Simulation summary

Crystal & Symmetry & System & Theory & Remark & Surface energy [J/m2] \\
\hline
(101)-oriented GaBeCuSeS2 surface & Cc & - & r2SCAN+rVV10 & - & 0.66 \\
(112)-oriented Zn2AuNi12V surface & I4/mmm & - & r2SCAN & - & 2.25 \\
Mg3In4Ga & I4/mmm & (114) surface & r2SCAN & - & 0.46 \\
(10-12)-oriented SnZr4B2N2 surface & P63mc & - & r2SCAN & - & 2.06 \\
(111)-oriented Ga8AgLi7Te16 surface & P-4 & - & r2SCAN & - & 0.36 \\
(001)-oriented Al4TiCa surface & P4/nmm & - & r2SCAN & - & 0.50 \\
GdAl2 & Fd-3m & (111) surface & r2SCAN & - & 1.31 \\
(310)-oriented Sc2GeO5 surface & C2/c & - & r2SCAN & - & 1.15 \\
(10-18)-oriented Hf2Sc3B4N3 surface & P63mc & - & r2SCAN & - & 2.66 \\
Sc3WRe5 & P63/mcm & (11-20) surface & r2SCAN & - & 2.68 \\
(20-1)-oriented Mo5TaN9 surface & Cm & - & r2SCAN & - & 2.13 \\
(010)-oriented Ga2PtSc surface & Cmcm & - & r2SCAN & - & 1.41 \\
(0001)-oriented LaCaSi2Te6 surface & R3 & - & r2SCAN+rVV10 & - & 0.14 \\
(112)-oriented GaIr2Ge2 surface & P-4c2 & - & r2SCAN & - & 0.93 \\
Y2CrB6 & Pbam & (010) surface & r2SCAN & - & 2.51 \\
MgMnHfO4 & P4122 & (110) surface & r2SCAN+U & - & 1.28 \\
(01-12)-oriented Cu2Mg2Sr2BaAs2P2 surface & P-3 & - & r2SCAN & - & 0.76 \\
(0001)-oriented Sn3Sc14N13 surface & R-3m & - & r2SCAN+rVV10 & - & 0.73 \\
(11-20)-oriented Ga31AuAs8P24 surface & R3m & - & r2SCAN & - & 0.82 \\
(111)-oriented Ga2ZnTa surface & Cmmm & - & r2SCAN & - & 1.46 \\
(100)-oriented Tl4Au2Ca5 surface & Pbam & - & r2SCAN & - & 0.74 \\
(112)-oriented Sr5Ge3 surface & I4/mcm & - & r2SCAN & - & 0.62 \\
(101)-oriented Co2Ti2GeTe surface & P-4m2 & treated as non-magnetic & r2SCAN & may be polar & 1.75 \\
(103)-oriented ZnMg2F6 surface & P42/mnm & - & r2SCAN & - & 0.82 \\
Zr12Ni13Si11 & Pm & (011) surface, no spin & r2SCAN & - & 2.17 \\
(010)-oriented AlNi2Si surface & P21 & treated as non-magnetic & r2SCAN & - & 1.64 \\
(100)-oriented Bi2Rh surface & P21/c & - & r2SCAN+rVV10 & - & 0.96 \\
K2GaAlTe4 & I-42m & (110) surface & r2SCAN+rVV10 & - & 0.30 \\
(2-1-12)-oriented Hf7Ca2O16 surface & P-31c & - & r2SCAN & - & 1.02 \\
(110)-oriented Sn2TiO4 surface & P42/mbc & - & r2SCAN+rVV10 & - & 0.41 \\
(101)-oriented Bi4Pb3Pd3 surface & P4/m & - & r2SCAN & - & 0.50 \\
(112)-oriented GaIr4Fe2Li surface & P4/mmm & - & r2SCAN & - & 2.30 \\